According to DFT-r2SCAN, Pd2Pt13 (P-1) has a mass density of 19.99 g/cm3, an avg. NN distance rNN of 2.760 Å, a cell length a of 6.222 Å, a unit-cell parameter b of 6.223 Å, a cell length c of 6.809 Å and a Pt-site bond length averaged over the 12 nearest neighbours of 2.782 Å. According to DFT-r2SCAN, HfMgTi2Sb2 (I4mm) has a mass density of 7.130 g/cm3, an avg. NN distance rNN of 2.902 Å, a cell length a of 4.197 Å, a cell length c of 14.33 Å and a Sb-site bond length averaged over the 9 nearest neighbours of 2.938 Å. According to DFT-HSE06, La3YSc2O9 (P3m1) has a mass density of 5.803 g/cm3, an avg. NN distance rNN of 2.248 Å, a cell length a of 3.729 Å, a cell length c of 17.57 Å and a Sc-site bond length averaged over the 4 nearest neighbours of 2.137 Å. At the DFT-r2SCAN level, Pt4CoAl5 (P4/mmm) shows a mass density of 11.67 g/cm3, an avg. NN distance rNN of 2.603 Å, a cell length a of 3.032 Å, a cell length c of 15.08 Å and a mean first-shell distance ⟨R⟩ for the Pt site of 2.747 Å. At the DFT-PBEsol level, Cu4CdSnS6 (P2/m) shows a mass density of 5.665 g/cm3, an avg. NN distance rNN of 2.407 Å, a cell length a of 6.650 Å, a unit-cell parameter b of 3.456 Å, a cell length c of 8.692 Å and a β (conventional cell) of 96.11 °. According to DFT-r2SCAN, IrNiSi (P4/nmm) has a mass density of 12.57 g/cm3, an avg. NN distance rNN of 2.330 Å, a cell length a of 3.511 Å, a cell length c of 5.980 Å and an Ir-site bond length averaged over the 13 nearest neighbours of 2.746 Å. According to DFT-HSE06, SrPdO3 (P63/mmc) has a mass density of 5.936 g/cm3, an avg. NN distance rNN of 2.136 Å, a cell length a of 5.464 Å, a cell length c of 5.237 Å and a Pd-site bond length averaged over the 6 nearest neighbours of 1.987 Å. According to DFT-r2SCAN, CuRh2Se4 (Fd-3m) (-0.75% (100) biaxial strain) has a mass density of 7.141 g/cm3, an avg. NN distance rNN of 2.413 Å, a minimum first-shell coordination distance d_min of Rh of 2.481 Å, a maximum first-shell bond length around rhodium of 2.486 Å and an out-of-plane strain normal to (100) of 0.957 %.